First-principles data

## a free-standing (100) film of 6 cation layers cut from polar orthorhombic (Pca21) ZrO2, polar axis c, with 1 × (O replaced by 2 F) on each face per 26 Å² cell
r²SCAN+rVV10 results
remark: not checked against measurements; the k-mesh can miss a band edge
ionisation energy (mean of both faces): 8.30 eV
electron affinity (mean of both faces): 3.71 eV
theoretical band gap (counting any surface states): 4.59 eV

## Pca2_1 HfO$_{2}$ (110) slab in vacuum (8 cation layers), pristine surfaces, 1×2 in-plane supercell, bulk polarization along c
one-shot HSE06 on r²SCAN+rVV10 orbitals and geometries results
remark: not checked against measurements; the k-mesh can miss a band edge
ionisation energy (mean of both faces): 6.61 eV
electron affinity (mean of both faces): 1.39 eV
theoretical band gap (counting any surface states): 5.22 eV

## Pca2_1 Hf$_{0.5}$Zr$_{0.5}$O$_{2}$ (101) slab in vacuum (8 cation layers), polar axis c, Hf and Zr in alternate planes, with 1 × (O replaced by N on the positive face and O replaced by F on the negative face) per 37 Å² cell
r²SCAN+rVV10 results
remark: not checked against measurements; the k-mesh can miss a band edge
ionisation energy (polarization's positive face): 6.41 eV
ionisation energy (polarization's negative face): 7.03 eV
electron affinity (polarization's positive face): 2.64 eV
electron affinity (polarization's negative face): 3.27 eV
theoretical band gap (counting any surface states): 3.76 eV